Computed values

## gallium monoarsenide (GaAs) (F-43m, no. 216), stretched equally in all directions within (100), thickness unconstrained
RPBE results
remark: not checked against measurements
ideal biaxial strength (first peak of the true stress): 9.40 GPa
engineering biaxial strain at the peak stress: 20 %

## iridium (Ir) (Fm-3m, no. 225), stretched equally in all directions within (100), thickness unconstrained
GGA-PBEsol results
remark: not checked against measurements; in r2SCAN an instability sets in before the peak
ideal biaxial strength (first peak of the true stress): 39.8 GPa
engineering biaxial strain at the peak stress: 11.1 %

## Al2O3 (R-3c), corundum-type structure, in biaxial tension in (10-10), equal strains in the plane, free along its normal
r²SCAN results
remark: not checked against measurements; in r2SCAN an instability sets in before the peak
ideal biaxial strength (first peak of the true stress): 34.6 GPa
engineering biaxial strain at the peak stress: 10 %
ratio of the ideal strength to the biaxial modulus: 0.063

## elemental tantalum (Ta) (Im-3m, no. 229), stretched equally in all directions within (100), thickness unconstrained
GGA-PBEsol results
remark: not checked against measurements; the functionals may not fail in the same way; a finer k-mesh gives an earlier, lower first peak
ideal biaxial strength (first peak of the true stress): 22.6 GPa
engineering biaxial strain at the peak stress: 14 %

## elemental rhodium (Rh) (Fm-3m, no. 225), stretched equally in all directions within (100), thickness unconstrained
GGA-PBEsol results
remark: not checked against measurements; in r2SCAN an instability sets in before the peak
ideal biaxial strength (first peak of the true stress): 25.3 GPa
engineering biaxial strain at the peak stress: 9.5 %

## titanium disilicide (TiSi2) (Fddd, no. 70), C54 structure, axes b < a < c, in biaxial tension in (010), equal strains in the plane, free along its normal
RPBE results
remark: not checked against measurements; in r2SCAN an instability sets in before the peak
ideal biaxial strength (first peak of the true stress): 19.5 GPa
engineering biaxial strain at the peak stress: 14 %

## trisilicon tetranitride (Si3N4) (P63/m, no. 176), β-Si3N4 prototype, balanced biaxial tensile strain in (0001), Poisson relaxation allowed along the normal
RPBE results
remark: not checked against measurements
ideal biaxial strength (first peak of the true stress): 38.6 GPa
engineering biaxial strain at the peak stress: 12 %